## HfPd₉Sn₂ (space group P4/mmm)
BEEF-vdW results
N(E) within ~0.4 eV of EF: 0.258 states/eV per atom

## Au₃AgBi₂In₂ (space group Pmm2)
r2SCAN results
N(E) within ~0.4 eV of EF: 0.364 states/eV per atom

## SrCo₂Al₉ (space group P6/mmm)
PBEsol+SOC results
N(E) within ~0.4 eV of EF: 0.205 states/eV per atom

## Co₅Pt₂Pd (space group R3m), without spin polarization
optPBE-vdW results
N(E) within ~0.4 eV of EF: 2.238 states/eV per atom

## La₂Pd₄Si₄ON (space group P4/mmm)
r2SCAN results
N(E) within ~0.4 eV of EF: 0.409 states/eV per atom

## Pd₃In₇ (space group Im3̄m), +2.4% [001] uniaxial strain
PBEsol results
remark: doubtful
N(E) within ~0.4 eV of EF: 0.291 states/eV per atom

## Ta3Co4Ge4 (space group Immm)
r2SCAN results
N(E) within ~0.4 eV of EF: 0.527 states/eV per atom
GH: 105.4 GPa
modulus of elasticity (Hill average): 272.6 GPa
isotropic Poisson ratio (VRH): 0.293
aggregate compressional wave velocity VP: 5.518 km/s
speed of sound (shear waves, polycrystal): 2.985 km/s

## Y₁₂AlSn₃ (space group P4/mmm)
r2SCAN results
N(E) within ~0.4 eV of EF: 1.273 states/eV per atom

## Tl₂CdPbS₄ (space group P4₂/mcm)
HSE06 results
N(E) within ~0.4 eV of EF: 0.288 states/eV per atom

## CrPt (space group P4/mmm)
PBEsol results
N(E) within ~0.4 eV of EF: 0.941 states/eV per atom
largest on-site spin moment: 1.855 μB
magnetocrystalline anisotropy energy (MAE, easy axis positive): 0.078 meV atom⁻¹
magnetocrystalline anisotropy energy density (positive for an easy axis): 0.927 MJ/m³
orbital contribution to the magnetic moment of the most magnetic element: 0.011 μB
measured: CrPt (CuAuI type, P4/mmm): ordered moment 2.24 μB (for Cr, 300 K, atomically ordered)

## Mo₂ZrSnS₈ (space group P2/m)
MS1 results
N(E) within ~0.4 eV of EF: 0.416 states/eV per atom

## Mn₃AuN (space group P4̄m2), biaxial ε∥ = -1.5%, (110) plane
r2SCAN results
N(E) within ~0.4 eV of EF: 0.419 states/eV per atom
largest on-site spin moment: 3.788 μB
strain-induced change in total energy: 4.959 meV atom⁻¹
mean biaxial stress (tension positive): -3.910 GPa